Calculated properties

Calculations on MgNaRbO2 (C2/c, no. 15) (external pressure of 20 GPa) with DFT-HSE06 yield a computed band-gap energy of 5.7 eV.